First-principles data

When a Zn atom (bonded to 4 O; to 5 O without the defect; 2.71 Å from the defect) at an O vacancy (charge +2; the missing O was bonded to 2 Ga and 2 Zn; nearest metals Ga at 2.1 Å, Ga at 2.3 Å, Zn at 2.4 Å, Zn at 2.7 Å and Ga at 3.6 Å) in amorphous Ga-Zn oxide (Ga:Zn = 2:1) is calculated with r²SCAN (remark: not checked against measurements; a learned potential made the glass; without the cell's charged background, about 0.2 eV higher per unit of positive charge; with the core hole its sign may differ), the initial-state contribution to the Zn 1s binding energy shift from the average over Zn atoms in the defect-free film is 0.51 eV and the Zn 1s binding energy shift without final-state effects, relative to the same atom in the absence of the defect is 0.31 eV.
We ran r²SCAN on a Zn atom (bonded to 4 O; 3.31 Å from the defect) at interstitial H (charge -1; as H on metal; nearest metals Ga at 1.6 Å, Ga at 2.0 Å, Ga at 2.9 Å, In at 3.0 Å and Zn at 3.3 Å) in amorphous InGaZnO_x (In/Ga/Zn molar ratio 1/3/6) (remark: not checked against measurements; a learned potential made the glass; usually not the lowest form at this charge; without the cell's charged background, about 0.2 eV higher per unit of positive charge; with the core hole its sign may differ) and found that its initial-state contribution to the Zn 1s binding energy shift from the average over Zn atoms in the defect-free film is 0.22 eV and its Zn 1s binding energy shift without final-state effects, relative to the same atom in the absence of the defect is -0.10 eV.
We ran r²SCAN on a Zn atom (bonded to 4 O; 3.77 Å from the defect) at an O vacancy holding one H (charge +1; as H on metal; the missing O was bonded to 2 In and 1 Ga; nearest metals Ga at 1.8 Å, In at 2.5 Å, In at 2.5 Å, Zn at 3.2 Å and In at 3.6 Å) in amorphous InGaZnO_x (In/Ga/Zn molar ratio 5/1/6) (remark: not checked against measurements; a learned potential made the glass; without the cell's charged background, about 0.2 eV higher per unit of positive charge; with the core hole its sign may differ) and found that its initial-state contribution to the Zn 1s binding energy shift from the average over Zn atoms in the defect-free film is -0.02 eV and its Zn 1s binding energy shift without final-state effects, relative to the same atom in the absence of the defect is 0.01 eV.
We ran r²SCAN on a Zn atom (bonded to 4 O; 3.68 Å from the defect) at an O vacancy (charge 0; the missing O was bonded to 2 In, 1 Ga and 1 Zn; nearest metals In at 1.7 Å, Zn at 1.9 Å, Ga at 2.1 Å, In at 2.7 Å and Zn at 3.7 Å) in amorphous InGaZnO_x (In/Ga/Zn molar ratio 2/1/3) (remark: not checked against measurements; a learned potential made the glass; with the core hole its sign may differ) and found that its initial-state contribution to the Zn 1s binding energy shift from the average over Zn atoms in the defect-free film is 0.00 eV and its Zn 1s binding energy shift without final-state effects, relative to the same atom in the absence of the defect is 0.07 eV.
When a Zn atom (bonded to 4 O; to 3 O without the defect; 2.57 Å from the defect) at interstitial H (charge -1; as a hydroxyl; nearest metals Zn at 2.4 Å, Zn at 2.6 Å, Zn at 2.6 Å, Zn at 2.6 Å and Zn at 2.7 Å) in amorphous Ga-Zn mixed oxide with a molar Ga-to-Zn ratio of 1:2 is calculated with r²SCAN (remark: not checked against measurements; a learned potential made the glass; metals trap two of the electrons, and in HSE06 such forms are almost never as stable as charge +1; includes a lasting rearrangement of the glass; without the cell's charged background, about 0.2 eV higher per unit of positive charge; with the core hole its sign may differ), the initial-state contribution to the Zn 1s binding energy shift from the average over Zn atoms in the defect-free film is 0.29 eV and the Zn 1s binding energy shift without final-state effects, relative to the same atom in the absence of the defect is -0.79 eV.
When a Zn atom (bonded to 4 O; 2.64 Å from the defect) at interstitial H (charge -1; as a hydroxyl; nearest metals Zn at 2.4 Å, In at 2.5 Å, Zn at 2.6 Å, In at 2.7 Å and Zn at 2.7 Å) in amorphous In-Zn mixed oxide with a molar In-to-Zn ratio of 1:2 is calculated with r²SCAN (remark: not checked against measurements; a learned potential made the glass; it may ionize in a larger cell; metals trap two of the electrons, and in HSE06 such forms are almost never as stable as charge +1; without the cell's charged background, about 0.2 eV higher per unit of positive charge; with the core hole its sign may differ), the initial-state contribution to the Zn 1s binding energy shift from the average over Zn atoms in the defect-free film is 0.13 eV and the Zn 1s binding energy shift without final-state effects, relative to the same atom in the absence of the defect is 0.09 eV.
When a Zn atom (bonded to 5 O and 1 H; to 5 O without the defect; 1.96 Å from the defect) at interstitial H (charge -1; as H on metal; nearest metals Zn at 1.7 Å, Zn at 2.0 Å, In at 2.4 Å, In at 2.8 Å and Ga at 3.6 Å) in amorphous In-Ga-Zn oxide (In:Ga:Zn = 2:3:1) is calculated with r²SCAN (remark: not checked against measurements; a learned potential made the glass; usually not the lowest form at this charge; includes a lasting rearrangement of the glass; without the cell's charged background, about 0.2 eV higher per unit of positive charge; with the core hole its sign may differ), the initial-state contribution to the Zn 1s binding energy shift from the average over Zn atoms in the defect-free film is -0.62 eV and the Zn 1s binding energy shift without final-state effects, relative to the same atom in the absence of the defect is -0.01 eV.
When a Zn atom (bonded to 4 O; 2.67 Å from the defect) at interstitial H (charge -1; as a hydroxyl; nearest metals In at 2.5 Å, In at 2.6 Å, Zn at 2.6 Å, Zn at 2.7 Å and Zn at 2.7 Å) in amorphous InGaZnO_x (In/Ga/Zn molar ratio 3/1/2) is calculated with r²SCAN (remark: not checked against measurements; a learned potential made the glass; metals trap two of the electrons, and in HSE06 such forms are almost never as stable as charge +1; includes a lasting rearrangement of the glass; without the cell's charged background, about 0.2 eV higher per unit of positive charge; with the core hole its sign may differ), the initial-state contribution to the Zn 1s binding energy shift from the average over Zn atoms in the defect-free film is -0.18 eV and the Zn 1s binding energy shift without final-state effects, relative to the same atom in the absence of the defect is -0.32 eV.
When a Zn atom (bonded to 4 O; 3.81 Å from the defect) at an O vacancy holding two H (charge +2; as one H on metal and a hydroxyl; the missing O was bonded to 2 In and 2 Zn; nearest metals Zn at 1.8 Å, In at 2.4 Å, In at 2.4 Å, Zn at 2.8 Å and Zn at 3.6 Å) in amorphous In-Zn mixed oxide with a molar In-to-Zn ratio of 1:5 is calculated with r²SCAN (remark: not checked against measurements; a learned potential made the glass; without the cell's charged background, about 0.2 eV higher per unit of positive charge; with the core hole its sign may differ), the initial-state contribution to the Zn 1s binding energy shift from the average over Zn atoms in the defect-free film is 0.12 eV and the Zn 1s binding energy shift without final-state effects, relative to the same atom in the absence of the defect is 0.15 eV.
We ran r²SCAN on a Zn atom (bonded to 4 O; 3.85 Å from the defect) at an O vacancy (charge 0; the missing O was bonded to 2 In and 1 Zn; nearest metals In at 2.0 Å, In at 2.1 Å, Zn at 2.6 Å, Zn at 2.8 Å and Zn at 3.4 Å) in amorphous In-Zn mixed oxide with a molar In-to-Zn ratio of 1:3 (remark: not checked against measurements; a learned potential made the glass; it may ionize in a larger cell; with the core hole its sign may differ) and found that its initial-state contribution to the Zn 1s binding energy shift from the average over Zn atoms in the defect-free film is -0.14 eV and its Zn 1s binding energy shift without final-state effects, relative to the same atom in the absence of the defect is 0.01 eV.
When a Zn atom (bonded to 4 O; 2.55 Å from the defect) at interstitial H (charge +1; as a hydroxyl; nearest metals In at 2.5 Å, Zn at 2.5 Å, Zn at 2.8 Å, In at 2.9 Å and In at 3.0 Å) in amorphous In-Ga-Zn oxide (In:Ga:Zn = 3:2:1) is calculated with r²SCAN (remark: not checked against measurements; a learned potential made the glass; without the cell's charged background, about 0.2 eV higher per unit of positive charge; with the core hole its sign may differ), the initial-state contribution to the Zn 1s binding energy shift from the average over Zn atoms in the defect-free film is 0.33 eV and the Zn 1s binding energy shift without final-state effects, relative to the same atom in the absence of the defect is 0.27 eV.
We ran r²SCAN on a Zn atom (bonded to 4 O; 3.79 Å from the defect) at an O vacancy with one H 2.8 Å away (charge -1; as H on metal; the missing O was bonded to 3 Ga; the metals nearest to the vacant site are Ga at 1.5 Å, Ga at 1.6 Å, Ga at 2.3 Å, Ga at 2.9 Å and Ga at 3.1 Å) in amorphous Ga-Zn mixed oxide with a molar Ga-to-Zn ratio of 5:1 (remark: not checked against measurements; a learned potential made the glass; metals trap two of the electrons; without the cell's charged background, about 0.2 eV higher per unit of positive charge; with the core hole its sign may differ) and found that its initial-state contribution to the Zn 1s binding energy shift from the average over Zn atoms in the defect-free film is -0.22 eV and its Zn 1s binding energy shift without final-state effects, relative to the same atom in the absence of the defect is 0.01 eV.
When a Zn atom (bonded to 4 O; 3.14 Å from the defect) at an O vacancy (charge 0; the missing O was bonded to 2 In and 1 Ga; nearest metals Ga at 1.4 Å, In at 2.0 Å, In at 2.0 Å, Ga at 3.1 Å and Zn at 3.1 Å) in InGaZnO₄ (amorphous, low density, 4.75 g/cm³) is calculated with r²SCAN (remark: not checked against measurements; a learned potential made the glass; with the core hole its sign may differ), the initial-state contribution to the Zn 1s binding energy shift from the average over Zn atoms in the defect-free film is -0.45 eV and the Zn 1s binding energy shift without final-state effects, relative to the same atom in the absence of the defect is 0.19 eV.
We ran r²SCAN on a Zn atom (bonded to 4 O; 3.36 Å from the defect) at an O vacancy (charge 0; the missing O was bonded to 4 Zn; nearest metals Zn at 1.5 Å, Zn at 1.5 Å, Zn at 1.9 Å, Zn at 2.4 Å and Zn at 3.4 Å) in amorphous Ga-Zn oxide (Ga:Zn = 1:5) (remark: not checked against measurements; a learned potential made the glass; with the core hole its sign may differ) and found that its initial-state contribution to the Zn 1s binding energy shift from the average over Zn atoms in the defect-free film is -0.44 eV and its Zn 1s binding energy shift without final-state effects, relative to the same atom in the absence of the defect is -0.11 eV.
We ran r²SCAN on a Zn atom (bonded to 4 O; to 5 O without the defect; 3.07 Å from the defect) at interstitial H (charge -1; as H on metal; nearest metals In at 1.8 Å, In at 1.9 Å, In at 2.1 Å, Zn at 3.1 Å and In at 3.4 Å) in amorphous In-Zn mixed oxide with a molar In-to-Zn ratio of 5:1 (remark: not checked against measurements; a learned potential made the glass; the structure isn't a minimum in HSE06; usually not the lowest form at this charge; without the cell's charged background, about 0.2 eV higher per unit of positive charge; with the core hole its sign may differ) and found that its initial-state contribution to the Zn 1s binding energy shift from the average over Zn atoms in the defect-free film is 0.42 eV and its Zn 1s binding energy shift without final-state effects, relative to the same atom in the absence of the defect is 0.18 eV.
We ran r²SCAN on a Zn atom (bonded to 4 O; 3.55 Å from the defect) at an O vacancy holding one H (charge +1; as H on metal; the missing O was bonded to 2 In and 2 Zn; nearest metals Zn at 2.2 Å, Zn at 2.3 Å, In at 2.3 Å, In at 2.6 Å and In at 3.0 Å) in amorphous In-Zn mixed oxide with a molar In-to-Zn ratio of 2:1 (remark: not checked against measurements; a learned potential made the glass; without the cell's charged background, about 0.2 eV higher per unit of positive charge; with the core hole its sign may differ) and found that its initial-state contribution to the Zn 1s binding energy shift from the average over Zn atoms in the defect-free film is -0.04 eV and its Zn 1s binding energy shift without final-state effects, relative to the same atom in the absence of the defect is 0.14 eV.